{"compound": "bare (100) face of Ag", "system": "recoil ejection of Ag from the surface, kick along the outward normal to the Ag atom, which has 8 Ag-Ag bonds to the surface and is outermost, 1.33 nm² cell at 0 K, one trajectory after a recoil of 3.781 eV", "method": "r²SCAN molecular dynamics", "maximum attractive force on the departing Ag atom [eV/Å]": 1.19, "Ag rise at F_max [Å]": 1.55, "ejection angle from the surface normal as the Ag clears the surface [°]": 0, "parallel kinetic energy E_∥ of Ag on clearing the surface [eV]": 0.00, "kinetic energy in the slab upon escape of the silver atom [eV]": 0.07, "Δr_max of the slab atoms as the ejected Ag comes clear [Å]": 0.21}